At the DFT-PBEsol level, a (100)-oriented orthorhombic WSi2C3 surface (Imm2) (7.6 Å thick) shows a density of states within about 0.2 eV of the Fermi energy of 0.286 states/eV per atom.
At the hybrid DFT (HSE06) level, a (001)-oriented tetragonal intermetallic NbAu2 surface (I4/mmm) (6.0 Å thick) (remark: doubtful) shows a density of states within about 0.2 eV of the Fermi energy of 1.089 states/eV per atom.